DFT results

ordered TiIn₀.₅Ga₀.₅(110) (space group P4/mmm, No. 123), 6.1 Å thick film | r²SCAN+D3(BJ) | E_vac − E_F 4.2 eV
Ti₄C₂AsP(112̄0) (space group P6̄m2, No. 187), 6.3 Å thick film | v2-sregTM | E_vac − E_F 4.1 eV